Simulation summary

Compound	Symmetry	Case	Method	Result
aluminium	Fm-3m, #225	Mn_Al at the (111) intrinsic stacking fault	r2SCAN meta-GGA	distance from Mn to its nearest atom (on the site nearest the fault plane) 2.793 Å; distance from Mn to its nearest atom (far from the fault) 2.786 Å; relaxation volume (far from the fault) -3.9 Å³
elemental tantalum	Im-3m, #229	Mn solute substituting for Ta at the edge dislocation with Burgers vector 1/2⟨111⟩, Burgers vector b = 1/2⟨111⟩, ξ = ⟨112⟩, glide on (110), linear defect density of 1 per 8.0 Å	DFT (PBEsol)	distance from Mn to its nearest atom (in the bulk) 2.74 Å; Löwdin charge of Mn (in the bulk) 0.34 e
gallium monoarsenide	F-43m, #216	substitutional Mn on the Ga site at the Ga-core 30° Shockley partial, Burgers vector 1/6⟨112⟩, line along ⟨110⟩, glide plane (111), core structure: glide set, with its core atoms paired along the line, one defect per 16.0 Å of line	r2SCAN meta-GGA	distance from Mn to its nearest atom (at the core, charge -1) 2.51 Å; Löwdin charge of Mn (at the core, charge -1) 1.08 e; Hirshfeld moment of Mn (at the core, charge -1) 4.40 μB; distance of its best site from the core's centre (charge -1) 3.3 Å; excess Voronoi volume of its best site in the clean core (charge -1) 5.0 %
elemental iron	Im-3m, #229	Mn solute substituting for Fe at the edge dislocation with Burgers vector 1/2⟨111⟩, Burgers vector b = 1/2⟨111⟩, ξ = ⟨112⟩, glide on (110), linear defect density of 1 per 7.0 Å	RPBE	distance from Mn to its nearest atom (at the core) 2.48 Å; Löwdin charge of Mn (at the core) 0.44 e; distance of its best site from the core's centre 1.5 Å; excess Voronoi volume of its best site in the clean core 16.6 %
GaN	P63mc	Mn on Ga's site at the threading edge (a-type) dislocation, Burgers vector 1/3⟨11-20⟩, line along [0001], glide plane (1-100), core structure: 5/7 ring, one defect per 10.4 Å of line	r2SCAN meta-GGA	distance from Mn to its nearest atom (in the bulk, charge -1) 2.06 Å; Löwdin charge of Mn (in the bulk, charge -1) 1.31 e; Hirshfeld moment of Mn (in the bulk, charge -1) 4.31 μB
copper	Fm-3m, #225	substitutional Mn on the Cu site at the 1/2⟨110⟩ 60° dislocation, Burgers vector b = 1/2⟨110⟩, ξ = ⟨110⟩, glide on (111), linear defect density of 1 per 7.6 Å	DFT (PBEsol)	distance from Mn to its nearest atom (at the core) 2.47 Å; Löwdin charge of Mn (at the core) 0.25 e; Hirshfeld moment of Mn (at the core) 3.54 μB; distance of its best site from the core's centre 3.5 Å; excess Voronoi volume of its best site in the clean core 5.9 %